Computed values

crystal  symmetry  theory  bulk modulus B0 [GPa]
Mg3Sc2O6  R3m  MACE-MPA-0 (machine-learned potential)  123